DFT results

Q: What does r²SCAN+rVV10 give for polar orthorhombic (Pca21) ZrO2 with Sc on 6.25% of the cation sites and compensating vacancies on 1.56% of the O sites (in-plane lattice fixed to the polar phase's (001) plane at -2% biaxial strain, most stable orientation of this phase, one Zr30Sc2O63 special quasirandom structure)?
A: The mean Bader charge of Sc is 2.11 e, the mean Bader charge of Zr is 2.69 e and the mean Bader charge of O is -1.35 e.

Q: What does r²SCAN+rVV10 give for tetragonal (P42/nmc) HfO2 with Sc on 6.25% of the cation sites and compensating vacancies on 1.56% of the O sites (clamped to the polar phase's (001) plane at -3% biaxial strain, in its own lowest orientation, one quasi-random Hf30Sc2O63 cell)?
A: The mean Bader charge of Sc is 2.12 e, the mean Bader charge of Hf is 2.73 e and the mean Bader charge of O is -1.37 e.